First-principles data

compound  space group  case  theory  remark  result  measured
UMnO4  Imma  neutral U vacancy, 24-atom cell  GGA-PBEsol  doubtful: the result may have an error that comes from the set-up or the analysis  mean outward shift of the defect site's first shell of neighbours 0.168 Å; largest shift of a host atom 0.311 Å  -
Sc₄SbTe₄  C2/m  neutral V(Te) (5-fold site), 27-atom cell  MVS  -  density of states within about 0.4 eV of the Fermi level 0.449 states/eV per atom  -
Nb₄Mn₅Al  P4/mmm  -  GGA-PBEsol  -  bulk modulus 220 GPa  -
SrScPd₂Al(100) surface  I4̄m2  6.4 Å film  HSE12s+SOC  -  density of states within about 0.2 eV of the Fermi level 0.571 states/eV per atom  -
Y2Pt3CuGa4  C222  Lu substituting for Y, 1 in 6  r²SCAN  -  density of states within about 0.4 eV of the Fermi level 0.486 states/eV per atom  -
Sr4RhAg  C2/c  (010) surface, 14.4 Å film  HSE06  -  density of states within about 0.2 eV of the Fermi level 0.562 states/eV per atom  -
TiFe₂In  P4/mmm  -  LDA  -  magnetic moment 0.16 μB/atom  -
cubic Mg₂Ge(110) surface  -  11.2 Å film  HISS  -  calculated band gap 0.78 eV  bulk Mg2Ge (Fm-3m): band gap 0.57 eV
HgP₂  Pna2₁  -  GGA-PBEsol  doubtful  electron effective mass 0.23 m_e  -
SrSnS2  Pmn21  (100) surface, 4.1 Å film  HISS  doubtful: it includes the strain energy of another functional's geometry  surface energy 0.39 J/m2  -
Cu2CdSnS3Se  Cm  neutral S-on-Se antisite, 32-atom cell  HSE06  doubtful  calculated widest gap near the Fermi level 1.011 eV  -
Ba₂LaTaO₆  R3̄  neutral Oᵢ, 30-atom cell, from the pure elements  HSE06  doubtful: it includes the strain energy of another functional's geometry  formation energy 0.77 eV  -
Sr₃LaFe₄O₁₂  Im3̄m  -  HSE06  -  density of states within about 0.4 eV of the Fermi level 0.094 states/eV per atom; largest spin moment on one atom 3.763 μB  -
Ag₂InSe₂S(010) surface  Cc  6.2 Å film  r2SCAN+D3(BJ)-ATM  -  calculated band gap 0.00 eV  -
Ti6PtSn  Pm-3  -  PBEsol+DMFT  -  largest lasting moment of a d shell in the paramagnet 0.192 μB; largest instantaneous moment of a d shell 1.664 μB  -
BiSbSe3  -  sheet  PBEsol+D3  -  electron affinity 4.91 eV  -
Ti₅Ru₃  -  thin film exposing the (110) face, about 9 Å thick  SOGGA  -  density of states within about 0.2 eV of the Fermi level 0.743 states/eV per atom  -
Au₂Ag₇(101̄0) surface  P6̄2m  20.6 Å film  r2SCAN+SOC  doubtful: it includes the strain energy of another functional's geometry  surface energy 0.95 J/m2  -
IrZn2Ge  P63/mmc  (0001) surface, 4.1 Å film  LDA+SOC  -  density of states within about 0.2 eV of the Fermi level 0.220 states/eV per atom  -
Hf₄TiSSe₉  Cm  isolated sheet, 1 layer  PET-OMAD-S+D3(BJ) (machine-learned potential)  -  cleavage energy 0.73 J/m2  -
Cs₄TlCl₅  I4  -  CAM-B3LYP  -  calculated widest gap near the Fermi level 8.050 eV; calculated gap between filled and empty levels 8.050 eV  -
SrMgAgAl₂  Imm2  -  r2SCAN+D3(BJ)-ATM  -  formation energy -0.23 eV/atom  -
La₂YIn₃Te₆(010) surface  C2/m  20.0 Å film  HSE06  -  calculated smallest direct gap 1.044 eV  -
Mg5MnPt6  Immm  (001) surface, 6.2 Å film  PET-OMat-S (machine-learned potential)  -  surface energy 1.33 J/m2  -